Relaxed structures from a DFT study of CH2C(OH)CHCO adsorbed on Rh(100)

They can include metastable forms and reference structures, such as a clean host or a free molecule. Learned potentials proposed many of the starting structures, and made any amorphous part.

A slab (C4H4O2Rh80), relaxed in rev-vdW-DF2 with the first 48 atoms held:
90
Lattice="10.7803 0 0 0 10.7803 0 0 0 22.5" pbc="T T F"
Rh 0 0 6
Rh 2.695 0 6
Rh 5.39 0 6
Rh 8.085 0 6
Rh 0 2.695 6
Rh 2.695 2.695 6
Rh 5.39 2.695 6
Rh 8.085 2.695 6
Rh 0 5.39 6
Rh 2.695 5.39 6
Rh 5.39 5.39 6
Rh 8.085 5.39 6
Rh 0 8.085 6
Rh 2.695 8.085 6
Rh 5.39 8.085 6
Rh 8.085 8.085 6
Rh 1.347 1.347 7.906
Rh 4.043 1.347 7.906
Rh 6.738 1.347 7.906
Rh 9.433 1.347 7.906
Rh 1.347 4.043 7.906
Rh 4.043 4.043 7.906
Rh 6.738 4.043 7.906
Rh 9.433 4.043 7.906
Rh 1.347 6.738 7.906
Rh 4.043 6.738 7.906
Rh 6.738 6.738 7.906
Rh 9.433 6.738 7.906
Rh 1.347 9.433 7.906
Rh 4.043 9.433 7.906
Rh 6.738 9.433 7.906
Rh 9.433 9.433 7.906
Rh 0 0 9.811
Rh 2.695 0 9.811
Rh 5.39 0 9.811
Rh 8.085 0 9.811
Rh 0 2.695 9.811
Rh 2.695 2.695 9.811
Rh 5.39 2.695 9.811
Rh 8.085 2.695 9.811
Rh 0 5.39 9.811
Rh 2.695 5.39 9.811
Rh 5.39 5.39 9.811
Rh 8.085 5.39 9.811
Rh 0 8.085 9.811
Rh 2.695 8.085 9.811
Rh 5.39 8.085 9.811
Rh 8.085 8.085 9.811
Rh 1.33 1.339 11.74
Rh 6.745 1.341 11.739
Rh 4.043 1.352 11.722
Rh 4.041 4.044 11.725
Rh 9.427 4.028 11.741
Rh 1.36 6.732 11.708
Rh 4.044 6.738 11.725
Rh 6.732 6.742 11.722
Rh 9.43 6.723 11.721
Rh 1.351 9.438 11.722
Rh 4.043 9.438 11.729
Rh 6.742 9.443 11.73
Rh 9.441 9.438 11.74
Rh 9.424 1.328 11.751
Rh 1.328 4.059 11.752
Rh 6.756 4.059 11.757
Rh 2.706 0.001 13.546
Rh 5.381 0.005 13.547
Rh 2.686 8.09 13.55
Rh 5.366 8.087 13.543
Rh 0.046 0.018 13.602
Rh 0.004 2.691 13.553
Rh 2.697 2.693 13.553
Rh 5.386 2.698 13.552
Rh 8.081 2.679 13.558
Rh 0.035 5.37 13.625
Rh 2.707 5.394 13.552
Rh 5.378 5.394 13.554
Rh 8.051 5.378 13.617
Rh 0.043 8.039 13.594
Rh 8.002 8.089 13.605
Rh 8.066 10.773 13.741
C 9.512 7.426 14.972
O 9.465 6.106 15.178
C 8.605 8.344 15.63
H 0.002 9.365 15.743
C 8.883 9.786 15.654
O 10.223 10.184 15.772
C 7.921 0.019 15.883
H 6.914 10.485 16.169
H 8.265 0.968 16.298
H 7.841 7.962 16.318

A slab (C4H4O2Rh80), relaxed in rev-vdW-DF2 with the first 48 atoms held:
90
Lattice="10.7803 0 0 0 10.7803 0 0 0 22.5" pbc="T T F"
Rh 0 0 6
Rh 2.695 0 6
Rh 5.39 0 6
Rh 8.085 0 6
Rh 0 2.695 6
Rh 2.695 2.695 6
Rh 5.39 2.695 6
Rh 8.085 2.695 6
Rh 0 5.39 6
Rh 2.695 5.39 6
Rh 5.39 5.39 6
Rh 8.085 5.39 6
Rh 0 8.085 6
Rh 2.695 8.085 6
Rh 5.39 8.085 6
Rh 8.085 8.085 6
Rh 1.347 1.347 7.906
Rh 4.043 1.347 7.906
Rh 6.738 1.347 7.906
Rh 9.433 1.347 7.906
Rh 1.347 4.043 7.906
Rh 4.043 4.043 7.906
Rh 6.738 4.043 7.906
Rh 9.433 4.043 7.906
Rh 1.347 6.738 7.906
Rh 4.043 6.738 7.906
Rh 6.738 6.738 7.906
Rh 9.433 6.738 7.906
Rh 1.347 9.433 7.906
Rh 4.043 9.433 7.906
Rh 6.738 9.433 7.906
Rh 9.433 9.433 7.906
Rh 0 0 9.811
Rh 2.695 0 9.811
Rh 5.39 0 9.811
Rh 8.085 0 9.811
Rh 0 2.695 9.811
Rh 2.695 2.695 9.811
Rh 5.39 2.695 9.811
Rh 8.085 2.695 9.811
Rh 0 5.39 9.811
Rh 2.695 5.39 9.811
Rh 5.39 5.39 9.811
Rh 8.085 5.39 9.811
Rh 0 8.085 9.811
Rh 2.695 8.085 9.811
Rh 5.39 8.085 9.811
Rh 8.085 8.085 9.811
Rh 4.045 1.346 11.725
Rh 9.436 1.34 11.729
Rh 1.352 1.354 11.726
Rh 6.732 1.351 11.715
Rh 1.344 4.042 11.732
Rh 4.046 4.044 11.728
Rh 6.736 4.041 11.726
Rh 9.428 4.045 11.74
Rh 1.336 6.723 11.744
Rh 4.042 6.739 11.726
Rh 6.751 6.727 11.738
Rh 9.434 6.734 11.731
Rh 4.043 9.431 11.727
Rh 6.753 9.449 11.747
Rh 9.432 9.426 11.733
Rh 1.33 9.447 11.752
Rh 5.38 0.001 13.55
Rh 2.733 2.695 13.546
Rh 5.381 5.389 13.549
Rh 0.003 8.079 13.549
Rh 8.078 8.085 13.545
Rh 2.706 -0.001 13.551
Rh 0.111 2.687 13.642
Rh 5.403 2.697 13.553
Rh 8.069 2.664 13.627
Rh 0.009 5.396 13.648
Rh 2.701 5.39 13.553
Rh 8.033 5.396 13.609
Rh 2.694 8.082 13.555
Rh 5.388 8.082 13.554
Rh 0.033 10.754 13.613
Rh 8.038 10.762 13.618
C 9.374 2.002 14.979
O 9.368 0.668 15.148
H 8.442 4.744 15.392
C 9.499 5.193 15.394
C 10.35 2.76 15.728
C 10.444 4.191 15.837
H 9.525 6.116 15.984
H 0.248 2.204 16.384
H 0.807 5.535 16.594
O 0.681 4.568 16.656

A slab (C4H4O2Rh80), relaxed in rev-vdW-DF2 with the first 48 atoms held:
90
Lattice="10.7803 0 0 0 10.7803 0 0 0 22.5" pbc="T T F"
Rh 0 0 6
Rh 2.695 0 6
Rh 5.39 0 6
Rh 8.085 0 6
Rh 0 2.695 6
Rh 2.695 2.695 6
Rh 5.39 2.695 6
Rh 8.085 2.695 6
Rh 0 5.39 6
Rh 2.695 5.39 6
Rh 5.39 5.39 6
Rh 8.085 5.39 6
Rh 0 8.085 6
Rh 2.695 8.085 6
Rh 5.39 8.085 6
Rh 8.085 8.085 6
Rh 1.347 1.347 7.906
Rh 4.043 1.347 7.906
Rh 6.738 1.347 7.906
Rh 9.433 1.347 7.906
Rh 1.347 4.043 7.906
Rh 4.043 4.043 7.906
Rh 6.738 4.043 7.906
Rh 9.433 4.043 7.906
Rh 1.347 6.738 7.906
Rh 4.043 6.738 7.906
Rh 6.738 6.738 7.906
Rh 9.433 6.738 7.906
Rh 1.347 9.433 7.906
Rh 4.043 9.433 7.906
Rh 6.738 9.433 7.906
Rh 9.433 9.433 7.906
Rh 0 0 9.811
Rh 2.695 0 9.811
Rh 5.39 0 9.811
Rh 8.085 0 9.811
Rh 0 2.695 9.811
Rh 2.695 2.695 9.811
Rh 5.39 2.695 9.811
Rh 8.085 2.695 9.811
Rh 0 5.39 9.811
Rh 2.695 5.39 9.811
Rh 5.39 5.39 9.811
Rh 8.085 5.39 9.811
Rh 0 8.085 9.811
Rh 2.695 8.085 9.811
Rh 5.39 8.085 9.811
Rh 8.085 8.085 9.811
Rh 1.349 1.346 11.726
Rh 4.042 1.345 11.73
Rh 6.735 1.348 11.726
Rh 9.431 1.341 11.728
Rh 1.346 4.036 11.724
Rh 6.746 4.048 11.744
Rh 9.428 4.037 11.72
Rh 1.363 6.736 11.724
Rh 4.056 6.735 11.741
Rh 6.751 6.736 11.744
Rh 9.43 6.74 11.726
Rh 1.347 9.44 11.715
Rh 6.734 9.429 11.738
Rh 9.422 9.438 11.724
Rh 4.029 4.06 11.757
Rh 4.025 9.41 11.758
Rh 10.774 2.666 13.545
Rh 10.775 10.772 13.549
Rh 2.689 0.007 13.554
Rh 5.392 0.004 13.555
Rh 8.082 0.004 13.554
Rh 2.694 2.683 13.555
Rh 5.399 2.697 13.557
Rh 8.089 2.681 13.552
Rh 0.008 5.289 13.612
Rh 2.717 5.358 13.615
Rh 5.403 5.387 13.56
Rh 8.138 5.421 13.627
Rh 0.027 8.112 13.599
Rh 2.713 8.118 13.628
Rh 5.406 8.09 13.559
Rh 8.105 8.087 13.617
C 0.642 6.804 14.957
O 1.961 6.766 15.172
C 10.508 5.915 15.643
C 8.423 7.43 15.614
C 9.062 6.12 15.697
H 9.072 8.25 15.96
H 7.436 7.431 16.093
H 8.754 4.301 16.287
H 0.145 5.201 16.366
O 8.336 5.182 16.398

A slab (C4H4O2Rh80), relaxed in rev-vdW-DF2 with the first 48 atoms held:
90
Lattice="10.7803 0 0 0 10.7803 0 0 0 22.5" pbc="T T F"
Rh 0 0 6
Rh 2.695 0 6
Rh 5.39 0 6
Rh 8.085 0 6
Rh 0 2.695 6
Rh 2.695 2.695 6
Rh 5.39 2.695 6
Rh 8.085 2.695 6
Rh 0 5.39 6
Rh 2.695 5.39 6
Rh 5.39 5.39 6
Rh 8.085 5.39 6
Rh 0 8.085 6
Rh 2.695 8.085 6
Rh 5.39 8.085 6
Rh 8.085 8.085 6
Rh 1.347 1.347 7.906
Rh 4.043 1.347 7.906
Rh 6.738 1.347 7.906
Rh 9.433 1.347 7.906
Rh 1.347 4.043 7.906
Rh 4.043 4.043 7.906
Rh 6.738 4.043 7.906
Rh 9.433 4.043 7.906
Rh 1.347 6.738 7.906
Rh 4.043 6.738 7.906
Rh 6.738 6.738 7.906
Rh 9.433 6.738 7.906
Rh 1.347 9.433 7.906
Rh 4.043 9.433 7.906
Rh 6.738 9.433 7.906
Rh 9.433 9.433 7.906
Rh 0 0 9.811
Rh 2.695 0 9.811
Rh 5.39 0 9.811
Rh 8.085 0 9.811
Rh 0 2.695 9.811
Rh 2.695 2.695 9.811
Rh 5.39 2.695 9.811
Rh 8.085 2.695 9.811
Rh 0 5.39 9.811
Rh 2.695 5.39 9.811
Rh 5.39 5.39 9.811
Rh 8.085 5.39 9.811
Rh 0 8.085 9.811
Rh 2.695 8.085 9.811
Rh 5.39 8.085 9.811
Rh 8.085 8.085 9.811
Rh 1.35 1.348 11.724
Rh 4.049 1.338 11.723
Rh 6.732 1.345 11.73
Rh 9.425 1.342 11.72
Rh 4.049 4.043 11.717
Rh 6.736 4.044 11.726
Rh 9.428 4.04 11.725
Rh 1.346 4.059 11.724
Rh 1.345 6.75 11.742
Rh 6.735 6.738 11.73
Rh 1.344 9.446 11.743
Rh 4.04 9.427 11.736
Rh 6.739 9.431 11.728
Rh 9.437 9.441 11.744
Rh 4.02 6.72 11.76
Rh 9.45 6.723 11.757
Rh 5.381 2.69 13.55
Rh 8.057 2.693 13.544
Rh 0.03 0.048 13.62
Rh 2.696 0.021 13.608
Rh 8.072 0.001 13.557
Rh 2.719 2.721 13.603
Rh 10.684 2.698 13.609
Rh 2.726 5.407 13.629
Rh 5.397 5.384 13.554
Rh 8.074 5.39 13.555
Rh 10.748 5.412 13.617
Rh 2.698 8.102 13.559
Rh 5.394 8.087 13.556
Rh 8.089 8.091 13.557
Rh 10.777 8.103 13.561
Rh 5.392 10.777 13.554
C 1.407 3.332 14.965
O 1.371 4.651 15.177
C 2.058 0.356 15.594
C 0.517 2.418 15.65
C 0.736 0.979 15.72
H 2.87 1.023 15.929
H 2.106 10.155 16.089
H 10.554 2.82 16.348
O 10.55 0.359 16.475
H 10.75 10.184 16.529

A slab (C4H4O2Rh80), relaxed in rev-vdW-DF2 with the first 48 atoms held:
90
Lattice="10.7803 0 0 0 10.7803 0 0 0 22.5" pbc="T T F"
Rh 0 0 6
Rh 2.695 0 6
Rh 5.39 0 6
Rh 8.085 0 6
Rh 0 2.695 6
Rh 2.695 2.695 6
Rh 5.39 2.695 6
Rh 8.085 2.695 6
Rh 0 5.39 6
Rh 2.695 5.39 6
Rh 5.39 5.39 6
Rh 8.085 5.39 6
Rh 0 8.085 6
Rh 2.695 8.085 6
Rh 5.39 8.085 6
Rh 8.085 8.085 6
Rh 1.347 1.347 7.906
Rh 4.043 1.347 7.906
Rh 6.738 1.347 7.906
Rh 9.433 1.347 7.906
Rh 1.347 4.043 7.906
Rh 4.043 4.043 7.906
Rh 6.738 4.043 7.906
Rh 9.433 4.043 7.906
Rh 1.347 6.738 7.906
Rh 4.043 6.738 7.906
Rh 6.738 6.738 7.906
Rh 9.433 6.738 7.906
Rh 1.347 9.433 7.906
Rh 4.043 9.433 7.906
Rh 6.738 9.433 7.906
Rh 9.433 9.433 7.906
Rh 0 0 9.811
Rh 2.695 0 9.811
Rh 5.39 0 9.811
Rh 8.085 0 9.811
Rh 0 2.695 9.811
Rh 2.695 2.695 9.811
Rh 5.39 2.695 9.811
Rh 8.085 2.695 9.811
Rh 0 5.39 9.811
Rh 2.695 5.39 9.811
Rh 5.39 5.39 9.811
Rh 8.085 5.39 9.811
Rh 0 8.085 9.811
Rh 2.695 8.085 9.811
Rh 5.39 8.085 9.811
Rh 8.085 8.085 9.811
Rh 1.346 1.343 11.741
Rh 6.739 1.347 11.728
Rh 9.438 1.346 11.738
Rh 4.04 1.35 11.727
Rh 1.345 4.046 11.732
Rh 4.042 4.044 11.726
Rh 6.734 4.043 11.726
Rh 9.432 4.042 11.731
Rh 4.041 6.74 11.732
Rh 6.731 6.729 11.727
Rh 9.427 6.731 11.738
Rh 1.335 6.752 11.744
Rh 1.344 9.432 11.748
Rh 4.045 9.431 11.733
Rh 6.737 9.433 11.735
Rh 9.438 9.435 11.747
Rh 8.073 0.02 13.546
Rh 0.002 5.377 13.549
Rh 0.001 0.003 13.622
Rh 2.709 0.009 13.552
Rh 5.386 0.002 13.551
Rh 0 2.7 13.554
Rh 2.696 2.703 13.553
Rh 5.391 2.694 13.554
Rh 8.081 2.701 13.55
Rh 2.694 5.393 13.555
Rh 5.387 5.389 13.554
Rh 8.077 5.373 13.552
Rh 2.718 8.079 13.552
Rh 5.395 8.082 13.557
Rh 8.084 8.086 13.629
Rh 0.026 8.067 13.677
C 8.464 8.247 15.545
C 9.938 7.98 15.633
C 10.575 10.461 15.698
C 0.102 9.05 15.808
H 9.539 10.724 15.95
H 10.154 7.031 16.14
H 0.532 0.322 16.195
H 1.533 7.829 16.263
O 7.683 8.437 16.445
O 1.326 8.783 16.355
